Calculated properties

formula, space group, case, theory, remark, result, expt.
AgO, P4_2/mmc, +0.8% biaxial strain parallel to (001), DFT-PBEsol, without LO-TO splitting, top zone-centre optical mode 473 1/cm, -
Cu2HgSiTe4, I-4, -, DFT-PBE, -, mass density 6.202 g cm⁻³; mean distance to the closest neighbouring atom 2.625 angstrom; unit cell dimension a 6.141 angstrom; lattice parameter c 12.30 angstrom; average distance from the Te site to its 4 nearest neighbors 2.665 angstrom, "Cu2HgSiTe4 (tetragonal, I-42m): density = 6.5416 g/cm³ (calculated from X-ray cell)"
Pb2TiNbO6, Pmm2, -, WC, doubtful: it includes the strain energy of another functional's geometry, heat of formation -2.23 eV/atom, -
SnSSe, -, atomically thin sheet, DFT (LDA), doubtful, CBM depth below vacuum 5.37 eV, -
ordered Ge1.5Sn1.5N4, P-6, -, DFT-PBEsol, -, mass density 5.733 g cm⁻³; mean distance to the closest neighbouring atom 1.897 angstrom; unit cell dimension a 8.412 angstrom; lattice parameter c 3.243 angstrom; average distance from the Sn site to its 4 nearest neighbors 2.028 angstrom, -
Li7TaAs4, C2/c, -, hybrid DFT (HSE06), -, calculated smallest valence-to-conduction band gap at the same k-point 2.414 eV, -
Li2FeTe2, P-4m2, spins alternating (110) planes, DFT (r2SCAN), -, magnetic moment 0.00 μ_B/atom, -
HfVN2, P-6m2, +2.4% biaxial strain parallel to (0001), DFT-PBE, -, cell volume per atom 10.5 Å3/atom, -